{"formula": "a single N adatom on Cu(111)", "xc": "transition-state theory on PBEsol with r2SCAN+rVV10's prefactor", "remark": "the same calculation in r2SCAN+rVV10 missed its lab check on barriers", "jump rate per path along the easiest diffusion direction at 25 °C [s⁻¹]": 1.9e+08, "jump rate per path along the easiest diffusion direction at 100 °C [s⁻¹]": 1.7e+09, "jump rate per path along the easiest diffusion direction at 250 °C [s⁻¹]": 2.1e+10, "jump rate per path along the easiest diffusion direction at 400 °C [s⁻¹]": 8.7e+10}
{"formula": "individual N atom on the (0001) surface of Ru", "xc": "transition-state theory on r2SCAN+rVV10", "remark": "this method missed its lab check on barriers; the program warned about an electronic state", "jump rate per path along the easiest diffusion direction at 25 °C [s⁻¹]": 0.0013, "jump rate per path along the easiest diffusion direction at 100 °C [s⁻¹]": 2.1, "jump rate per path along the easiest diffusion direction at 250 °C [s⁻¹]": 9300, "jump rate per path along the easiest diffusion direction at 400 °C [s⁻¹]": 1e+06}